Calculated properties

Crystal; Symmetry; Case; Theory; Density [g/cm³]; Cohesive energy [eV/atom]
monoclinic Ag2HfGeO5; C2/m, no. 12; without spin polarization; r²SCAN; 7.47; 5.23